At the HISS level, the (001) surface of RaAg2SnSe4 (I222) (8.5 Å film) shows a computed VBM–CBM gap of 2.36 eV.
At the HISS level, a Zn dopant on an Al site (Zn(Al)) (6-fold site) in a sheet of Al2S3 (1 in 8) shows a computed largest gap near EF of 3.550 eV, a computed HOMO-LUMO energy gap ΔEHL of 0.000 eV, a total spin magnetic moment of the cell of 1 μB and a maximum spin magnetic moment on a single atom of 0.376 μB.
According to PBEsol+D3(BJ), a Pb dopant on an Al site (Pb(Al)) (site 2 of 5) in Al5B2P2As5 (R3m) (1 in 15) (remark: doubtful: it includes the strain energy of another functional's geometry) has a substitution energy of 2.46 eV.
At the DFT-HSE06 level, a (1 1 0) slab of MnRhTe (F-43m) (4.3 Å film) shows a net spin moment of 1.36 μB per atom.
At the r2SCAN+SOC level, a Ca dopant on a Nb site (Ca(Nb)) in Nb2AlC MAX phase (P63/mmc) (1 in 16) shows a N(E) within ~0.4 eV of EF of 0.340 states/eV per atom.
At the DFT-PBEsol level, a neutral B vacancy defect (Vac(B)) (site 2 of 2) in Ca4LuB3O10 (Cm) (36-atom cell) shows a total spin magnetic moment of the cell of 1 μB and a maximum spin magnetic moment on a single atom of 0.330 μB.
At the DFT-r2SCAN level, a Ta dopant on an Y site (Ta(Y)) (site 2 of 2) in Y3Zn2Ga4 (C2/m) (1 in 9) shows a cell parameter a of 10.44 Å, a lattice constant b of 4.303 Å, a lattice constant c of 8.279 Å, an average distance from the dopant site to its 12 nearest neighbors of 2.960 Å and a volume change per atom of -3.663 %.
At the r2SCAN+SOC level, the (11-20) surface of PdAuSnSb (P3m1) (8.4 Å film) shows a work function of 4.67 eV.